First-principles data

- phosphosilicate glass with one P to eight Si (modelled as Si32P4O74), reaction P-O + HBr → P-Br + H-O of one molecule with one P-O bond, at one 1.54 Å bond picked as typical, with the attacked P bonded to 4 O, and the leaving O to 1 P and 1 Si at an angle of 157° to the bond: rev-vdW-DF2 on r2SCAN+rVV10 geometries (remark: not checked against measurements; the glass is a bond-switching model) initial-state energy (molecule next to the bond) referenced to the free gas and the bare glass -0.40 eV
- porous OSG (SiCOH) network of composition Si27C18O45H54 with three Si atoms for every two methyl groups, reaction Si-CH3 + CH3OH → Si-OCH3 + CH4 of one molecule with one Si-CH3 bond, single typical site: bond length 1.83 Å, Si under attack with 3 O and 1 C neighbors, departing C with 3 H and 1 Si neighbors and angles to the bond of 110°, 110° and 112°: r2SCAN+rVV10 (remark: not checked against measurements; the glass is a bond-switching model) initial-state energy (molecule next to the bond) referenced to the free gas and the bare glass -0.51 eV